dissociation of adsorbed NH<sub>2</sub>NH into adsorbed NH<sub>2</sub>N and H on Ir(211); optB88-vdW//rev-vdW-DF2 (remark: not checked against measurements); surface reaction energy ΔE, each adsorbate in its own cell -0.35 eV
dissociation of adsorbed NCCN into 2 adsorbed CN on Ru(10-15); r²SCAN+rVV10//rev-vdW-DF2 (remark: not checked against measurements); surface reaction energy ΔE, each adsorbate in its own cell -2.01 eV
the reaction Ir(CH2CHCH)(CO)3* → Ir(CO)3* + CH2CHCH* on Si-terminated IrSi(011) (axes b < a < c); RPBE//rev-vdW-DF2 (remark: this method puts whole depositions too far uphill); surface reaction energy ΔE, each adsorbate in its own cell -1.28 eV
the reaction AlH2(acac)* → AlH(acac)* + H* on Al/Ir-terminated IrAl(110), acac: acetylacetonate; optB88-vdW//rev-vdW-DF2 (remark: this method puts whole depositions too far uphill; a bond is so stretched that an adsorbate may be little more than its pieces); surface reaction energy ΔE, each adsorbate in its own cell -0.17 eV
clean rutile SnO<sub>2</sub>(110) surface, etch step CHF3(g) → CF2 (near the surface, with no covalent bond to it) + F (on 1 Sn) + H (on 1 O) (CHF3 breaking its C-F bond), 1.29 nm² cell; r²SCAN+rVV10 (remark: not checked against measurements; sensitive to the slab's thickness; the product is barely a minimum); energy change on forming the product from the separated reactants -0.09 eV
the reaction CH2N* → HCN* + H* on Si-terminated ZrSi2(021) (axes c < a < b); r²SCAN+rVV10//rev-vdW-DF2 (remark: not checked against measurements); surface reaction energy ΔE, each adsorbate in its own cell 0.09 eV
reaction MoCl5* + Si* → MoCl4* + SiCl* on Si-terminated hexagonal MoSi2(10-11); RPBE//rev-vdW-DF2 (remark: this method puts whole depositions too far uphill; the surface itself rearranges); surface reaction energy ΔE, each adsorbate in its own cell -0.67 eV
dissociation of adsorbed RhO(CH<sub>2</sub>CHCHCH<sub>2</sub>) into adsorbed Rh(CH<sub>2</sub>CHCHCH<sub>2</sub>) and O on Rh(111); RPBE//rev-vdW-DF2 (remark: this method puts whole depositions too far uphill); surface reaction energy ΔE, each adsorbate in its own cell -0.25 eV
dissociation of adsorbed SiCl<sub>4</sub> into adsorbed SiCl<sub>3</sub> and Cl on Cu(111); rev-vdW-DF2 (remark: not checked against measurements); surface reaction energy ΔE, each adsorbate in its own cell -0.69 eV
elementary step SiCl<sub>2</sub>F<sub>2</sub>* + * → SiClF<sub>2</sub>* + Cl* on NiSi<sub>2</sub>(111) with Si termination; r²SCAN+rVV10//rev-vdW-DF2 (remark: not checked against measurements); surface reaction energy ΔE, each adsorbate in its own cell -0.95 eV
Si(100)-(2×1), with one Cl on each dimer atom, reaction HfCl4 → HfCl3* + Cl* (opening one of the surface's Si-Si bonds), 1.18 nm² cell; r²SCAN+rVV10 (remark: not checked against measurements); ΔE<sub>rxn</sub> (separated reactants → adsorbed products) 1.88 eV
surface reaction H<sub>2</sub>* + O* → OH* + H* on the Al-terminated RuAl(100) surface; RPBE//rev-vdW-DF2 (remark: not checked against measurements); surface reaction energy ΔE, each adsorbate in its own cell -0.41 eV
elementary step Al(CH<sub>3</sub>)<sub>2</sub>Cl<sub>2</sub>* → Al(CH<sub>3</sub>)Cl<sub>2</sub>* + CH<sub>3</sub>* on Al-terminated γ-phase TiAl(110); RPBE//rev-vdW-DF2 (remark: this method puts whole depositions too far uphill); surface reaction energy ΔE, each adsorbate in its own cell -0.09 eV
SiI<sub>2</sub>* ⟶ SiI* + I* at the Si-terminated (011) facet of RhSi (MnP structure type, lattice constants b < a < c); RPBE//rev-vdW-DF2 (remark: not checked against measurements); surface reaction energy ΔE, each adsorbate in its own cell -0.13 eV
the reaction PH3* → PH2* + H* on Al-terminated θ-CuAl2(001); rev-vdW-DF2 (remark: not checked against measurements); surface reaction energy ΔE, each adsorbate in its own cell -0.45 eV
reaction Ta((CH3)3CN)(N(CH3)2)3* + H* → Ta((CH3)3CN)(N(CH3)2)2* + HN(CH3)2* on Al-terminated Al3Ta(110); optB88-vdW//rev-vdW-DF2 (remark: this method puts whole depositions too far uphill); surface reaction energy ΔE, each adsorbate in its own cell -0.53 eV
reaction PtCl2(CO)2* → PtCl2(CO)* + CO* on Si-terminated PtSi(011) (axes b < a < c); RPBE//rev-vdW-DF2 (remark: this method puts whole depositions too far uphill; a pose with a barely broken bond is lower); surface reaction energy ΔE, each adsorbate in its own cell -1.12 eV
decomposition of adsorbed Al(CH<sub>3</sub>CH(CH<sub>2</sub>)CH<sub>3</sub>)3F to adsorbed Al(CH<sub>3</sub>CH(CH<sub>2</sub>)CH<sub>3</sub>)3 and adsorbed F on RhAl(110) terminated by both Al and Rh; r²SCAN+rVV10//rev-vdW-DF2 (remark: this method puts whole depositions too far uphill); surface reaction energy ΔE, each adsorbate in its own cell 0.63 eV
the reaction Mo(HBr)(NH2)Br2* → Mo(NH2)Br2* + HBr* on Mo/N-terminated β-Mo2N(001); RPBE//rev-vdW-DF2 (remark: this method puts whole depositions too far uphill); surface reaction energy ΔE, each adsorbate in its own cell 0.08 eV
the reaction CH3CCHCCH* → CH2CCHCCH* + H* on Mo(321); rev-vdW-DF2 (remark: not checked against measurements); surface reaction energy ΔE, each adsorbate in its own cell -0.21 eV
TiN(111), with a full layer of O in the places of the next N, and H on one O in three, reaction O-H* + HfCp(OMe)3 → O-Hf(C5H5)(OMe)2* + MeOH (with further changes of bonds; HfCp(OMe)3 = (cyclopentadienyl)trimethoxohafnium), 0.93 nm² cell; rev-vdW-DF2//r²SCAN+rVV10 (remark: not checked against measurements); ΔE<sub>rxn</sub> (separated reactants → adsorbed products) -1.38 eV
the reaction SiHF* → SiH* + F* on Si-terminated Mo3Si(110); optB88-vdW//rev-vdW-DF2 (remark: not checked against measurements); surface reaction energy ΔE, each adsorbate in its own cell 0.12 eV
the reaction PH* → H* + P* on Ni/Si-terminated NiSi(111); r²SCAN+rVV10//rev-vdW-DF2 (remark: not checked against measurements); surface reaction energy ΔE, each adsorbate in its own cell -0.88 eV
the reaction Al(N(CH3)2)I* → AlI* + N(CH3)2* on Al-terminated Al3Ti(110); RPBE//rev-vdW-DF2 (remark: this method puts whole depositions too far uphill); surface reaction energy ΔE, each adsorbate in its own cell 0.37 eV